Calculated properties

HSE gives Mg2Al2Se5 (P-3m1) (carriers: holes) (remark: or more) a mh* in the heaviest direction (HSE06) of 50 m_0.